Computed values

r2SCAN meta-GGA run on Mn₃BaO₇ (space group Pmmn, No. 59) finished: magnetization M = 0.00 μ_B/atom
DFT (PBE) run on CSiO₄ (space group P3̄m1, No. 164) finished: mass density = 2.040 g/cm³, nearest-neighbor distance averaged over all atoms = 1.468 Å, unit-cell parameter a = 4.911 Å, cell length c = 8.113 Å, C-site bond length averaged over the 4 nearest neighbours = 1.446 Å
PET-OMAD-S (machine-learned potential) run on ZnMg₅O₆ (space group C2/m, No. 12), -2.4% biaxial strain in the (001) plane finished: ΔE vs. the undeformed cell = 12.02 meV per atom, mean in-plane normal stress in the tension-positive convention = -8.874 GPa
PBEsol+SOC run on ordered GeS₀.₅Te₀.₅ (space group Cm, No. 8), -2% biaxial strain in the (001) plane finished: theoretical band gap = 0.26 eV
r2SCAN meta-GGA run on ordered Si₀.₅Ge₀.₂₅Sn₀.₂₅ (space group R3m, No. 160), +1.6% uniaxial strain along [1-100] (remark: doubtful: differences from other cells or methods may come from unequal k-meshes, smearings or other settings; without LO-TO splitting) finished: maximum zone-center phonon frequency (no LO-TO splitting) = 387 cm-1
MACE-MPA-0 (machine-learned potential) run on RbCaInP2 (space group P-4m2), -2.4% biaxial strain in the (001) plane finished: lowest optical phonon frequency at Γ (imaginary shown as negative) = 54.26 cm-1
MACE-MPA-0 (machine-learned potential) run on IrCo2 (space group C2/c) finished: atomic volume = 12.2 Å³/atom
r2SCAN meta-GGA run on AlInO₃ (space group P6₃/mmc, No. 194), -0.5% uniaxial strain along [0001] finished: theoretical band gap = 3.00 eV
DFT (PBE) run on AlTi₆SiC₄ (space group P6̄m2, No. 187), at 4 GPa finished: unit-cell parameter a = 3.055 Å, cell length c = 18.03 Å, mass density = 4.446 g/cm³, nearest-neighbor distance averaged over all atoms = 2.206 Å, minimum first-shell distance around Ti = 2.067 Å, maximum first-shell bond length around titanium = 2.188 Å; vs experiment: Ti3Si0.5Al0.5C2 (alloy, P63/mmc) at ambient pressure: density = 4.35 g/cm³ (polycrystal, 298 K)
DFT (PBEsol) run on LiBiO2 (space group I41/amd) finished: electron band mass = 0.15 m_e
r2SCAN meta-GGA run on GeSi₂O₆ (space group C222, No. 21), +1.6% biaxial strain in the (001) plane, other dimensions held finished: ΔE vs. the undeformed cell = 6.058 meV per atom, mean in-plane normal stress in the tension-positive convention = 4.109 GPa
DFT (PBEsol) run on InAlPAs (space group R3m), -0.5% biaxial strain in the (0001) plane (remark: without LO-TO splitting) finished: maximum zone-center phonon frequency (no LO-TO splitting) = 383 cm-1